DFT results

Crystal & Space group & Case & Method & Remark & Result \\
\hline
SnIn2Se4 & I-4m2 & on the lattice of SnAs2Se4 & GGA-PBEsol & doubtful & electronic density of states near the Fermi level (within about 0.2 eV) 0.247 states/eV per atom \\
LiAg2Tl & I4/mmm & on the lattice of LiPd2Tl & GGA-PBE & - & electronic density of states near the Fermi level (within about 0.2 eV) 0.268 states/eV per atom; average v$_F$ 12.41 10⁵ m/s \\
CaPd$_2$As$_2$ & I4/mmm & - & rSCAN & - & electronic density of states near the Fermi level (within about 0.2 eV) 0.363 states/eV per atom \\
CuZn2GaSe4 & R3m & +1% biaxial strain in the (0001) plane & r²SCAN & - & electronic density of states near the Fermi level (within about 0.2 eV) 0.236 states/eV per atom; strain-induced change in total energy 1.833 meV/atom; average in-plane normal stress (+ tensile, − compressive) 1.264 GPa \\
SrPbCuO3 & Imm2 & - & GGA-PBEsol & - & electronic density of states near the Fermi level (within about 0.2 eV) 0.126 states/eV per atom \\
β′-TaRu & - & +2% biaxial strain in the (001) plane, other dimensions held & DFT-LDA & - & electronic density of states near the Fermi level (within about 0.2 eV) 1.026 states/eV per atom; average v$_F$ 4.733 10⁵ m/s; strain-induced change in total energy 23.40 meV/atom; average in-plane normal stress (+ tensile, − compressive) 11.84 GPa \\
TaOS & Pmn2$_1$ & - & GGA-PBE & - & electronic density of states near the Fermi level (within about 0.2 eV) 0.438 states/eV per atom \\
CuIn$_2$ & Amm2 & at 1.5 GPa & DFT-LDA & - & electronic density of states near the Fermi level (within about 0.2 eV) 0.379 states/eV per atom \\
AuInSeTe & R3m & - & GGA-PBEsol & - & electronic density of states near the Fermi level (within about 0.2 eV) 0.140 states/eV per atom \\
KTi2CP & P4mm & - & GGA-PBEsol & doubtful & electronic density of states near the Fermi level (within about 0.2 eV) 0.316 states/eV per atom \\
Mn$_2$P$_2$S$_3$Te$_3$ & - & 2D sheet, +4% biaxial strain in its plane & GGA-PBEsol & - & electronic density of states near the Fermi level (within about 0.2 eV) 0.395 states/eV per atom; spin polarization around the Fermi energy 62.35 %; largest single-site spin moment (m$_{max}$) 3.854 μ_B; strain-induced change in total energy 22.83 meV/atom; average in-plane stress (tensile positive) 2.595 N/m \\
Ni$_3$Cu$_3$Sn$_2$ & Pm & -3% uniaxial strain along [001] & GGA-PBEsol & - & electronic density of states near the Fermi level (within about 0.2 eV) 0.515 states/eV per atom \\
FeB-type YCu & - & - & GGA-PBE & - & electronic density of states near the Fermi level (within about 0.2 eV) 0.762 states/eV per atom \\
ZrV$_3$Si$_2$Ge$_2$ & Pm & on the lattice of ZrTi3Si2Ge2 & GGA-PBEsol & - & electronic density of states near the Fermi level (within about 0.2 eV) 0.939 states/eV per atom; largest single-site spin moment (m$_{max}$) 0.023 μ_B \\
Ge$_3$Si$_3$C$_2$ & P3m1 & - & WC & - & electronic density of states near the Fermi level (within about 0.2 eV) 0.283 states/eV per atom \\
CuMg$_4$As$_3$ & P$\bar{6}$m2 & at 6 GPa & GGA-PBE & - & electronic density of states near the Fermi level (within about 0.2 eV) 0.269 states/eV per atom \\
ZrMoN2 & P-3m1 & on the lattice of TiMoN2 & GGA-PBE & - & electronic density of states near the Fermi level (within about 0.2 eV) 0.298 states/eV per atom; average v$_F$ 3.905 10⁵ m/s \\
Ta$_2$VC$_3$ & Immm & +2.4% biaxial strain in the (001) plane & r²SCAN+rVV10 & - & electronic density of states near the Fermi level (within about 0.2 eV) 0.460 states/eV per atom \\
Ag4CuInSn2 & Pm & -3% biaxial strain in the (010) plane & r²SCAN & - & electronic density of states near the Fermi level (within about 0.2 eV) 0.296 states/eV per atom; average in-plane normal stress (+ tensile, − compressive) -2.429 GPa \\
TiWCN & R3m & - & PW91 & - & electronic density of states near the Fermi level (within about 0.2 eV) 0.336 states/eV per atom; average v$_F$ 6.104 10⁵ m/s \\
Ba2SbI & P4/mmm & +0.8% biaxial strain in the (001) plane & GGA-PBE & - & electronic density of states near the Fermi level (within about 0.2 eV) 0.151 states/eV per atom; strain-induced change in total energy 0.968 meV/atom; average in-plane normal stress (+ tensile, − compressive) 0.447 GPa \\
Nb2CB & R-3m & on the lattice of Mo2CB & GGA-PBEsol & - & electronic density of states near the Fermi level (within about 0.2 eV) 0.376 states/eV per atom; average v$_F$ 5.170 10⁵ m/s \\
WPtS$_4$ & - & 2D sheet & GFN1-xTB (tight binding) & - & electronic density of states near the Fermi level (within about 0.2 eV) 0.255 states/eV per atom \\
AuPd4 & R-3m & on the lattice of AuAg4 & GGA-PBEsol & - & electronic density of states near the Fermi level (within about 0.2 eV) 1.864 states/eV per atom \\